[DFT-r2SCAN] In₂AlGaP₃As [Cm, monoclinic], (010)-plane biaxial strain: -1% (remark: without LO-TO splitting): highest zone-center phonon = 407 cm-1